DFT results

At the DFT (PBEsol) level, NdPt3 in Pm-3m shows an E_form of -0.81 eV atom⁻¹.